Simulation summary

r2SCAN+rVV10 run on Cu₅Sn₂Te₇ (#5) finished: elastic shear modulus = 21 GPa, tensile modulus = 57 GPa
r²SCAN run on α-zirconium monosilicide finished: spin polarization of the current (negative for minority spin) = 0.00 %, minimum plasma frequency over all directions = 2.82 eV, maximum plasma frequency over all directions = 2.88 eV, resistivity–MFP product = 31.2 10⁻¹⁶ Ω m², resistivity–mean free path product along the most favorable axis = 30.4 10⁻¹⁶ Ω m², ρ × λ (worst-case axis) = 32.4 10⁻¹⁶ Ω m²